r2SCAN, against HSE06's band edges gives the H_i defect in BeSiAs2 (Pna21, orthorhombic) a donor level below the CBM of 0.99 eV, an acceptor ionization energy of 0.56 eV, a trap depth of the deepest defect level, relative to the nearest band edge of 0.56 eV and a formation energy of H_i⁺ at the VBM relative to H2 gas of 1.51 eV.